Calculated properties

DD-PBE0 predicts that incorporated water (one molecule, as H2O or two hydroxyls) in amorphous In-Ga-Zn-O with [In]:[Ga]:[Zn] = 2:1:1 (at a site beside a void where it rests at charge 0 as two hydroxyls, with O bonded to Ga at 1.86 Å, Zn at 1.95 Å, and O bonded to Ga at 2.03 Å, Zn at 2.05 Å, In at 2.21 Å) (remark: a learned potential made the glass; not checked against measurements, and a related check on crystals missed; one site in one model) has an energy as two hydroxyls less that as the whole molecule of -0.66 eV.
HSE06 predicts that one added water molecule (whole or as two hydroxyls) in amorphous In-Ga-Zn oxide (In:Ga:Zn = 5:1:3) (at a site beside a void where it rests at charge 0 as two hydroxyls, with O bonded to In at 2.11 Å, Zn at 2.12 Å, In at 2.28 Å, and O bonded to Zn at 2.13 Å, In at 2.28 Å, Zn at 2.37 Å, Zn at 2.50 Å) (remark: a learned potential made the glass; not checked against measurements, and a related check on crystals missed; one site in one model) has an energy as two hydroxyls less that as the whole molecule of -0.93 eV.